DFT results

RbNdTa2O7 [P4/mmm], holes by r²SCAN + SOC -> thermoelectric power (TEP) at 900 K with doping of 1e+18 per cubic centimetre 827 uV/K, thermoelectric power (TEP) at 900 K with doping of 1e+19 per cubic centimetre 629 uV/K, thermoelectric power (TEP) at 900 K with doping of 1e+20 per cubic centimetre 431 uV/K, thermoelectric power (TEP) at 900 K with doping of 1e+21 per cubic centimetre 237 uV/K
AuAg₃O₂ [R-3m] by r2SCAN meta-GGA -> strongest infrared line wavenumber 551 cm-1, intensity of the strongest IR band 711 km/mol, sum of IR intensities 1252 km/mol, highest polar LO phonon frequency 591 cm-1